Simulation summary

[r2SCAN] MnPt4Li3 (Pmmm): volume per atom = 13.8 A^3/atom
[r²SCAN+D3(BJ)] C4H8N2O2Se (P-1), at 4.5 GPa (remark: doubtful: the cell isn't fully relaxed): volume per atom = 8.0 A^3/atom